{"formula": "CoAg", "sg": "P-6m2", "xc": "GGA-PBE", "total magnetic moment per atom [μ_B/atom]": 0.85}